First-principles data

InRh₄Sn₃Sr₂ (P4̄m2)
functional: r²SCAN
absorption of a small sphere in water (400 to 700 nm): 27 μm²/μm³
absorption of a small sphere in water (700 to 1350 nm): 5.6 μm²/μm³

AgTeSe2 (I4mm)
functional: r²SCAN
absorption of a small sphere in water (400 to 700 nm): 16 μm²/μm³
absorption of a small sphere in water (700 to 1350 nm): 1.4 μm²/μm³

HfZr3Rh4 (P4/mmm)
functional: r²SCAN
absorption of a small sphere in water (400 to 700 nm): 19 μm²/μm³
absorption of a small sphere in water (700 to 1350 nm): 6.2 μm²/μm³

AuCuGe₂Y (I4̄m2)
functional: r²SCAN
absorption of a small sphere in water (400 to 700 nm): 15 μm²/μm³
absorption of a small sphere in water (700 to 1350 nm): 5.5 μm²/μm³

Fe₄GaTi₅ (P4/mmm)
functional: r²SCAN
absorption of a small sphere in water (400 to 700 nm): 11 μm²/μm³
absorption of a small sphere in water (700 to 1350 nm): 4.9 μm²/μm³

DyRu2Ge2 (I4/mmm)
functional: r²SCAN
absorption of a small sphere in water (400 to 700 nm): 17 μm²/μm³
absorption of a small sphere in water (700 to 1350 nm): 8.2 μm²/μm³

Ag₃PdTi₈ (P4/mmm)
functional: r²SCAN
absorption of a small sphere in water (400 to 700 nm): 14 μm²/μm³
absorption of a small sphere in water (700 to 1350 nm): 3.8 μm²/μm³

O₄RuTa (I4₁md)
functional: r²SCAN
absorption of a small sphere in water (400 to 700 nm): 5.9 μm²/μm³
absorption of a small sphere in water (700 to 1350 nm): 6.2 μm²/μm³

Au₂RhZr (P4/nmm)
functional: r²SCAN
absorption of a small sphere in water (400 to 700 nm): 12 μm²/μm³
absorption of a small sphere in water (700 to 1350 nm): 6.5 μm²/μm³

CaIn₃Pt (I4mm)
functional: r²SCAN
absorption of a small sphere in water (400 to 700 nm): 18 μm²/μm³
absorption of a small sphere in water (700 to 1350 nm): 6.7 μm²/μm³

WP2 (C2/m)
functional: r²SCAN
absorption of a small sphere in water (400 to 700 nm): 6.9 μm²/μm³
absorption of a small sphere in water (700 to 1350 nm): 4.6 μm²/μm³

AuCuMn (I4mm)
functional: r²SCAN
absorption of a small sphere in water (400 to 700 nm): 22 μm²/μm³
absorption of a small sphere in water (700 to 1350 nm): 7.8 μm²/μm³

Cu2SeS3 (Pm)
functional: r²SCAN
absorption of a small sphere in water (400 to 700 nm): 19 μm²/μm³
absorption of a small sphere in water (700 to 1350 nm): 20 μm²/μm³

CaNi6Cu6 (Immm)
functional: r²SCAN
absorption of a small sphere in water (400 to 700 nm): 18 μm²/μm³
absorption of a small sphere in water (700 to 1350 nm): 4.9 μm²/μm³

Bi₅SbSc₆ (C2/m)
functional: r2SCAN+rVV10
absorption of a small sphere in water (400 to 700 nm): 12 μm²/μm³
absorption of a small sphere in water (700 to 1350 nm): 4.0 μm²/μm³

Pt₆SnTe₂ (I4mm)
functional: r²SCAN
absorption of a small sphere in water (400 to 700 nm): 15 μm²/μm³
absorption of a small sphere in water (700 to 1350 nm): 4.4 μm²/μm³